First-principles data

Q: What does rev-vdW-DF2 give for cleavage of hydrogen from surface-bound CH3CCH, with CH2CCH and H both staying adsorbed, on CoSi2(111) terminated by silicon?
A: The C-H bond length in the transition state (breaking bond) is 1.94 Å, the magnitude of the imaginary frequency at the transition state in the rigid-slab approximation is 556 cm⁻¹, the Q_ads^TS (Bader, net) is -1.83 e and the ZPE difference between transition state and initial state is -0.17 eV.

Task: estimate the ωB97M(2)//PBE0-D3(BJ) result for the gas-phase reaction Zr(NHtBu)4 → Zr(NHtBu)3 + NHtBu (remark: not checked against measurements).
Answer: bond dissociation enthalpy (BDE) at 298 K 391.7 kJ mol⁻¹